Compound & Space group & Case & Functional & Remark & Calculated band gap [eV] & experiment \\
\hline
orthorhombic MgSnHfN & Cmcm & at the lattice parameters of HfSnZnN & HISS & - & 0.00 & - \\
monoclinic OsSc2LiO6 & P2_1/c & (001) in-plane biaxial strain of +0.5% & GW (G₀W₀@r2SCAN) & - & 1.91 & - \\
orthorhombic Sn2Fe5Si & Cmmm & uniaxial [010] strain of +1.5% & PBEsol+DMFT & not the ground state & 0.00 & - \\
palmierite-type strontium orthovanadate & - & (0001) plane strained biaxially by +3%, remaining dimensions unchanged & HSE06 & - & 5.31 & unstrained Sr3V2O8 (rhombohedral, R-3m): optical gap = 3.85 eV (fundamental absorption boundary, optical absorption) \\